SrPbO2 in P4mm, #99 by LDA -> theoretical band gap 1.3 eV